Simulation summary

formula	symmetry	system	functional	remark	result
Ti2Cr2C3	R-3m	-	HSE06	doubtful: a missing or small moment may come from starting with too little spin, or none	DOS near EF (about ±0.2 eV) 0.525 states/eV per atom
MAX-phase Zr₂InN	-	-0.5% strain applied along the [0001] axis	r2SCAN+SOC	-	DOS near EF (about ±0.2 eV) 0.405 states/eV per atom; E_strain 0.205 meV/atom; stress along the uniaxial loading direction (positive for tension) -0.870 GPa
orthorhombic Ni₃AgCuGa₃	Pmm2, orthorhombic	under an applied pressure of 12 GPa	r2SCAN	-	DOS near EF (about ±0.2 eV) 0.434 states/eV per atom
hexagonal Ta₄SnC₂Se	P6̄m2, hexagonal	-	LDA	-	DOS near EF (about ±0.2 eV) 0.380 states/eV per atom
tetragonal Nb₃Se₂	I4/mmm, tetragonal	biaxially strained by +2% in the (001) plane	r2SCAN+D3(BJ)	-	DOS near EF (about ±0.2 eV) 0.427 states/eV per atom; E_strain 16.86 meV/atom; half-trace of the in-plane stress tensor (compression negative) 7.076 GPa
monoclinic Sc₄SbTe₄	C2/m, monoclinic	+2% strain applied along the [001] axis	r2SCAN+SOC	-	DOS near EF (about ±0.2 eV) 0.331 states/eV per atom
permingeatite (Cu₃SbSe₄)	-	-	LDA	-	DOS near EF (about ±0.2 eV) 0.310 states/eV per atom
tetragonal LaAu₂Si₂	P4/nmm, tetragonal	-	HISS	-	DOS near EF (about ±0.2 eV) 0.217 states/eV per atom
Ru2NiPtSi2	P4/mmm	-	optB86b-vdW	-	DOS near EF (about ±0.2 eV) 0.843 states/eV per atom; Hill shear modulus 93.30 GPa; E_VRH 246.6 GPa; C11 333.9 GPa; C12 168.0 GPa; C13 176.7 GPa
ZnTe	P63/mmc	started as NiAs type	r2SCAN	-	DOS near EF (about ±0.2 eV) 0.274 states/eV per atom; Fermi-surface average of vF 4.876 10⁵ m/s; relative total energy (P63/mmc phase taken as zero) 133.8 meV/atom
tetragonal strontium copper tungstate	I4/m, tetragonal	biaxially strained by -1.5% in the (100) plane	optB88-vdW	-	DOS near EF (about ±0.2 eV) 0.312 states/eV per atom
orthorhombic FePd₃Ni₄	Immm, orthorhombic	-	MS-B86bl	-	DOS near EF (about ±0.2 eV) 0.936 states/eV per atom; spin polarisation of the electronic states near the Fermi level -76.58 %; largest single-site spin moment (m_max) 3.322 μB
orthorhombic Pt₂FeCo	Imm2, orthorhombic	-	SOGGA	-	DOS near EF (about ±0.2 eV) 0.999 states/eV per atom; Fermi-surface average of vF 2.612 10⁵ m/s; spin polarisation of the electronic states near the Fermi level -63.64 %; largest single-site spin moment (m_max) 2.917 μB
D019 MoIr₃	-	+3% axial strain along [11̄00] at fixed cross-section	r2SCAN	-	DOS near EF (about ±0.2 eV) 0.616 states/eV per atom; E_strain 23.54 meV/atom; stress along the uniaxial loading direction (positive for tension) 16.97 GPa
cubic tantalum monoboride	Fm3̄m, cubic	-	TPSS	-	DOS near EF (about ±0.2 eV) 0.184 states/eV per atom; Fermi-surface average of vF 6.248 10⁵ m/s
Sc2SbTe	Pmmn	-	LDA	-	DOS near EF (about ±0.2 eV) 0.525 states/eV per atom